Computed values

With HSE06 hybrid DFT, we obtain for Ni substituting for Pd in Ba8Pd3Cu (space group R-3m) (1 in 6) (remark: doubtful: it includes the strain energy of another functional's geometry) a substitution energy of 1.7 eV.
With DFT (PBEsol), we obtain for a thin film exposing the (11-20) face of In2CoNiSb2 (slab thickness ca. 9 Å, Miller indices {110} in the underlying cubic lattice, Cu substitution at the outermost Co positions) a density of states within about 0.2 eV of the Fermi level of 0.369 states/eV per atom.
With MACE-MPA-0 (machine-learned potential), we obtain for hexagonal CuIn6Sb2 (space group P-62m) a lowest optical phonon at the zone centre (negative if imaginary) of 13.77 cm⁻¹.
With HSE03, we obtain for monoclinic Sn2HgSeTe2 (space group C2) a computed band gap of 0.0 eV.
Calculations on a neutral antimony monovacancy in cubic nickel diantimonide (NiSb2) (space group Pa-3) (24-atom supercell, Ni-rich conditions) with N12 (remark: doubtful: it includes the strain energy of another functional's geometry) yield a defect formation energy of 2.0 eV.
With r2SCAN meta-GGA, we obtain for the (110) surface of TiFe2Si (space group Fm-3m) (6.0 Å film) (remark: doubtful) a mean distance to the nearest neighbour of 2.386 Å, a distance between the film's outermost nuclei of 4.135 Å and a shortest distance between two atoms of 2.329 Å.
Calculations on AgAuAl2 (space group P-1) with AM05 yield a density of states within about 0.4 eV of the Fermi level of 0.222 states/eV per atom.
Calculations on the (100) surface of Mg3Si2 (space group P43212) (7.8 Å film) with MS-PBEl yield a density of states within about 0.2 eV of the Fermi level of 0.168 states/eV per atom.
With HSE06 hybrid DFT, we obtain for Hf substituting for Zr in CaZrMn4Si4 (space group P4/mmm) (1 in 4) a density of states within about 0.4 eV of the Fermi level of 0.380 states/eV per atom, a spin polarisation near the Fermi level of -12.47 %, a net spin moment of the cell of 54.63 μB and a largest spin moment on one atom of 3.545 μB.
Calculations on substitutional hafnium on the bismuth site in tetragonal Y2BiO2 (space group I4/mmm) (site fraction 1/5) with AM05 (remark: doubtful: it includes the strain energy of another functional's geometry) yield a substitution energy of 3.2 eV.
Calculations on tetragonal Y2Pt4Al3Ge (space group P-4m2) with DFT (PBEsol) yield a density of states within about 0.4 eV of the Fermi level of 0.453 states/eV per atom.
Calculations on a (100)-oriented surface of monoclinic ordered InP0.5Sb0.5 (space group C2) (film thickness 17.5 Å) with HSEsol (remark: doubtful: the k-mesh, or the interpolation on it, may be too coarse) yield a computed smallest direct gap of 1.167 eV.
Calculations on Mn substituting for Mg in Mg2C3 (space group Pnnm) (1 in 16) with DFT-LDA yield a net spin moment of the cell of 5.001 μB and a largest spin moment on one atom of 3.969 μB.
With HISS, we obtain for a (110)-oriented surface of tetragonal Zr5Ru4Ni (space group P4/mmm) (film thickness 9.1 Å) a work function of 4.2 eV.
Calculations on the (110) surface of PtIn5 (space group I4/mcm) (3.5 Å film) with HISS yield a computed band gap of 0.0 eV.
Calculations on Cu substituting for Zn (8-fold site) in Sr2Ag4Zn3In (space group C222) (1 in 9) with r2SCAN+SOC yield a density of states within about 0.4 eV of the Fermi level of 0.447 states/eV per atom.